Computed values

## AgN2Te [No. 2]
optB88-vdW results
me*: 0.89 m0